First-principles data

Task: estimate the DD-PBE0 on HSE06 geometries result for the (Si_Hf–Zr_Hf) defect complex in o-hafnia (Pca2_1, no. 29) (-1 charge state, S = 1/2, symmetry close to C1) (remark: the electron may be partly the host's own).
Answer: net spin on all the Hf atoms 0.05 electrons, net spin on all the O atoms 0.35 electrons, net spin on all the Si atoms 0.60 electrons and net spin on all the Zr atoms 0.01 electrons